Formula & Functional & Poisson's ratio (Hill average) & Longitudinal speed of sound in a polycrystal [km/s] & Transverse speed of sound in a polycrystal [km/s] & Elastic Debye temperature [K] \\
\hline
double perovskite Cs2NaYF6 & GGA-PBE & 0.274 & 3.556 & 1.984 & 244.8 \\